When Sr2N2Cl (C2/c) is calculated with HSE06 hybrid DFT, the theoretical bandgap energy is 1.0 eV.

We ran r2SCAN+rVV10 on La4Ni4Bi3Sb5 (P-4m2) and found that its theoretical bandgap energy is 0.0 eV.